DFT results

Cd at the Ga position neighboring Zn at the Ga position in gallium phosphide (charge -1, spin 1/2, about Cs symmetry, nucleus: Ga with 4 P at 2.31 to 2.37 Å, 2.31 Å from the atom with the most spin, mean of 2 alike) was studied in PBEsol on HSE06 geometries, where its net spin on the atom (in its Voronoi cell) equals 0.003 electrons.
The Rh interstitial in silicon (charge +1, spin 1, about Td symmetry, nucleus: Si with 4 Si at 2.36 Å, 6.08 Å from the atom with the most spin, mean of 24 alike) was studied in r²SCAN on HSE06 geometries, where its net spin on the atom (in its Voronoi cell) equals 0.006 electrons.
Ti at the Hf position neighboring Y at the Hf position in hafnium oxide (#29) (charge 0, spin 1/2, about C1 symmetry, nucleus: Hf with 7 O at 2.04 to 2.22 Å, 3.19 Å from the atom with the most spin) was studied in DD-PBE0 on HSE06 geometries (remark: a lower, rearranged state exists; the electron may be partly the host's own), where its net spin on the atom (in its Voronoi cell) equals -0.004 electrons.
Within PBEsol on HSE06 geometries, Sc at the Si position neighboring vanadium at the Si position in 4H-silicon carbide (#186) (4H polytype, charge -1, spin 1/2, on the quasi-cubic site of Si and the quasi-cubic site of Si, about C1 symmetry, nucleus: Si with 4 C at 1.83 to 1.90 Å, 3.15 Å from the atom with the most spin) is found to have a net spin on the atom (in its Voronoi cell) of 0.010 electrons.
Within DD-PBE0 on HSE06 geometries, Ni on Hf's site in HfSiO4 (I41/amd) (charge -1, spin 3/2, about Cs symmetry, nucleus: Hf with 8 O at 2.10 to 2.29 Å, 3.5 Å from the atom with the most spin, mean of 2 alike) is found to have a net spin on the atom (in its Voronoi cell) of 0.001 electrons.
Zn at the La position in hexagonal lanthanum oxide (charge +1, spin 1, about Cs symmetry, nucleus: La with 7 O at 2.34 to 2.79 Å, 2.79 Å from the atom with the most spin, mean of 2 alike) was studied in r²SCAN on HSE06 geometries (remark: a lower, rearranged state exists), where its net spin on the atom (in its Voronoi cell) equals -0.006 electrons.
Within r²SCAN on HSE06 geometries, F on O's site next to Y on Hf's site in HfZrO4 (Pc) (polar orthorhombic phase, Hf and Zr in alternate (001) planes, charge -1, spin 1/2, on the O site with 1 Hf and 2 Zr at a mean 2.11 Å, about C1 symmetry, nucleus: Zr with 7 O at 2.07 to 2.21 Å, 3.31 Å from the atom with the most spin) (remark: this charge is never the stable one) is found to have a net spin on the atom (in its Voronoi cell) of 0.110 electrons.
Within DD-PBE0 on HSE06 geometries, B on Si's site next to N on O's site in Si2N2O (Cmc21) (charge +1, spin 1/2, about C1 symmetry, nucleus: Si with 1 O at 1.60 Å and 3 N at 1.70 to 1.81 Å, 2.68 Å from the atom with the most spin) is found to have a net spin on the atom (in its Voronoi cell) of 0.017 electrons.
Within PBEsol on HSE06 geometries, Cl at the O position neighboring Ga at the Zr position in monoclinic zirconia (charge -1, spin 1/2, on the O site with 3 Zr at a mean 2.09 Å, about C1 symmetry, nucleus: Zr with 7 O at 2.03 to 2.32 Å, 3.97 Å from the atom with the most spin) (remark: this charge is never the stable one) is found to have a net spin on the atom (in its Voronoi cell) of 0.033 electrons.
Au at the Ga position in β-gallium oxide (#12) (charge +1, spin 1/2, on the Ga site with 6 O at a mean 2.00 Å, about C1 symmetry, nucleus: O with 2 Ga at 1.87 to 2.00 Å and 1 Au at 2.00 Å, 2.0 Å from the atom with the most spin) was studied in r²SCAN on HSE06 geometries, where its net spin on the atom (in its Voronoi cell) equals 0.031 electrons.
Within HSE06 hybrid DFT, Sc at the Si position in β-silicon nitride (charge 0, spin 1/2, about Cs symmetry, nucleus: Si with 4 N at 1.71 to 1.74 Å, 1.74 Å from the atom with the most spin, the lower in isotropic coupling's size of 2 such) is found to have a net spin on the atom (in its Voronoi cell) of 0.004 electrons, a net s spin on the atom (in its PAW sphere) of -0.003 electrons, a net p spin on the atom (in its PAW sphere) of -0.006 electrons and a net d spin on the atom (in its PAW sphere) of 0.007 electrons.
Mo at the Al position in aluminum nitride (charge -1, spin 2, about C1 symmetry, nucleus: N with 3 Al at 1.82 to 1.84 Å and 1 Mo at 2.18 Å, 2.18 Å from the atom with the most spin) was studied in r²SCAN on HSE06 geometries, where its net spin on the atom (in its Voronoi cell) equals 0.155 electrons.
Ga on Sn's site next to Ta on Sn's site in rutile SnO2 (P42/mnm) (charge +1, spin 1/2, about Cs symmetry, nucleus: Ta with 6 O at 1.90 to 2.06 Å, part of the defect, 4.83 Å from the atom with the most spin) was studied in PBEsol on HSE06 geometries, where its net spin on the atom (in its Voronoi cell) equals -0.001 electrons.
Antisite In on the P sublattice in indium phosphide (charge +2, spin 1, about C3v symmetry, nucleus: In with 3 P at 2.52 to 2.55 Å and 1 In at 2.85 Å, 2.85 Å from the atom with the most spin, mean of 3 alike) was studied in PBEsol on HSE06 geometries (remark: the ground state is unsure), where its net spin on the atom (in its Voronoi cell) equals 0.163 electrons.
Within DD-PBE0 on HSE06 geometries, C on Ge's site next to a vacancy of Ge in diamond-cubic Ge (Fd-3m) (at the measured lattice, charge -3, spin 1/2, about Cs symmetry, nucleus: Ge with 4 Ge at 2.45 Å, 6.43 Å from the atom with the most spin, mean of 3 alike) is found to have a net spin on the atom (in its Voronoi cell) of 0.010 electrons.
The Ni interstitial in alpha-alumina (charge +3, spin 1/2, about Ci symmetry, nucleus: Ni with 6 O at 1.85 to 1.98 Å and 2 Al at 2.27 to 2.28 Å, part of the defect and with the most spin) was studied in HSE06 hybrid DFT, where its net spin on the atom (in its Voronoi cell) equals 0.807 electrons, its net s spin on the atom (in its PAW sphere) equals 0.002 electrons, its net p spin on the atom (in its PAW sphere) equals -0.002 electrons and its net d spin on the atom (in its PAW sphere) equals 0.798 electrons.
Within r²SCAN on HSE06 geometries, Hg on Si's site in zinc-blende SiGe (F-43m) (an ordered alloy, charge 0, spin 1, about C3v symmetry, nucleus: Ge with 3 Si at 2.37 Å and 1 Hg at 2.49 Å, 4.23 Å from the atom with the most spin) (remark: the ground state is unsure) is found to have a net spin on the atom (in its Voronoi cell) of 0.005 electrons.